First-principles data

ZnP2O6 (#15) (shear strain of +6.75% between the [001] and [010] directions) was studied in RPBE, where its theoretical smallest valence-to-conduction band gap at the same k-point equals 4.956 eV. Within AM05, CsLuTi2O6 (#38) is found to have a CBM effective mass of 1.69 m0.